Simulation summary

| compound | case | theory | remark | ΔE$_{ads}$ relative to the clean surface (positive = weaker adsorption) [eV] |
|---|---|---|---|---|
| MoCl$_5$ adsorbate on a tetragonal MoSi$_2$(112) slab with Si termination and a pre-existing Cl adlayer of 4.8 atoms nm⁻² | slab cell with a surface area of 1.24 nm² | rev-vdW-DF2 | this method missed its lab check on clean surfaces; the surface itself rearranges; the layer rearranges into a higher form than its reference, and a lower one may exist; it may split as it lands; an adsorbed state may be short-lived | 2.18 |
| Mo(N(CH$_3$)$_2$)4 adsorbed on the (321) face of molybdenum precovered with 10.8 oxygen atoms per square nanometre | slab cell with a surface area of 1.67 nm² | r²SCAN+rVV10//rev-vdW-DF2 | the same calculation in rev-vdW-DF2 missed its lab check on clean surfaces; the layer rearranges into a higher form than its reference, and a lower one may exist; an adsorbed state may be short-lived | 1.30 |
| CHOH on the hfac-covered Rh(111) surface (1.3 hfac nm⁻²) | 1.57 nm² cell, hfac: hexafluoroacetylacetonate | rev-vdW-DF2 | this method missed its lab check on clean surfaces; the clean surface's cell may differ in width | -0.22 |
| WF6 adsorbed on Si-terminated tetragonal WSi2(112) precovered with 6.4 Cl per nm² | 1.24 nm² cell | RPBE//rev-vdW-DF2 | the same calculation in rev-vdW-DF2 missed its lab check on clean surfaces; the surface itself rearranges; the layer has a lower arrangement that the search missed; may include a further rebuilding of the surface; it binds differently on the clean surface | 0.50 |
| Ir(EtCp)(cod) adsorbed on Ir(211) precovered with 7.7 O per nm² | 1.82 nm² cell, cod: 1,5-cyclooctadiene | rev-vdW-DF2 | this method missed its lab check on clean surfaces; an adsorbate's ring lies on the surface, and has nearly left its metal; it binds differently on the clean surface | 2.02 |
| atomic I adsorbed on Co/Si-terminated CoSi(100) precovered with 2.6 acac per nm² | 1.56 nm² cell, acac: acetylacetonate | RPBE//rev-vdW-DF2 | the same calculation in rev-vdW-DF2 missed its lab check on clean surfaces; the layer rearranges into a higher form than its reference, and a lower one may exist; the clean surface's cell may differ in width | 0.48 |
| Si2H6 adsorbed on Ni/Si-terminated NiSi(111) precovered with 1.7 CH2CHCH2 per nm² | 1.16 nm² cell | r²SCAN+rVV10//rev-vdW-DF2 | the same calculation in rev-vdW-DF2 missed its lab check on clean surfaces; an adsorbed state may be short-lived; it may split as it lands; it binds differently on the clean surface | 0.13 |
| CH$_3$OH on Cp-precovered Ru(10$\bar{1}$5) (1.8 Cp/nm²) | slab cell with a surface area of 1.69 nm² | optB88-vdW//rev-vdW-DF2 | the same calculation in rev-vdW-DF2 missed its lab check on clean surfaces; the clean surface's cell may differ in width | 0.17 |
| SiH$_2$I adsorbed on the PF$_3$-precovered Si-terminated Mo$_3$Si(110) surface (3.7 PF$_3$/nm²) | slab cell with a surface area of 1.35 nm² | rev-vdW-DF2 | this method missed its lab check on clean surfaces; an adsorbed state may be short-lived | 0.34 |